* rhombohedral germanium telluride: vdW-DF3-opt2 net spin moment 0.00 μ_B/atom